Computed values

A C atom (in C10H14IrO4; bonded to 3 H and C; one of 4 alike) of the adsorbed product of the step O-H* + Ir(acac)3 → O-Ir(acac)2* + Hacac on hydroxyl-covered monoclinic HfO2(-111) with OH densities of 2.3 nm⁻² (terminal) and 2.3 nm⁻² (bridging) (θ = 0.76 nm⁻²) was studied in r2SCAN on r2SCAN+rVV10 geometries (remark: the product may have lower forms), where its Bader charge on C in the ground state equals 0.02 e, its q_Bader(C) with the core hole (hole charge included) equals -1.14 e, its number of electrons gained by the adsorbate on core-hole formation from Bader analysis, which overestimates the charge transfer equals 0.11 and its difference between the highest and lowest initial-state C 1s shifts of like atoms equals 0.42 eV.